## amorphous InGaZnO4, O atom (bonded to 2 In, 1 Ga and 1 Zn; 3.54 Å from the defect) at interstitial H (charge -1; as a hydroxyl; nearest metals Zn at 2.5 Å, Zn at 2.5 Å, Ga at 2.7 Å, In at 2.9 Å and Ga at 3.0 Å)
DFT (r2SCAN) results
remark: such values missed their lab check; a learned potential made the glass; it may ionize in a larger cell; metals trap two of the electrons, and in HSE06 such forms are almost never as stable as charge +1
C_Q (e²qQ/h) of ¹⁷O: 1.60 MHz
electric field gradient asymmetry parameter: 0.55